DFT results

According to RPBE//r²SCAN+rVV10, the reaction S(g) → S(surface) on initially bare NiSi(010), in the setting Pnma, whose b is the shortest axis, after adsorbing 7.1 S per nm² (1.13 nm² cell) (remark: not checked against measurements; a rebuilt layer, which a real surface needn't reach; the starting surface has a lower form) has an avg. reaction energy, zero to current coverage of -4.20 eV.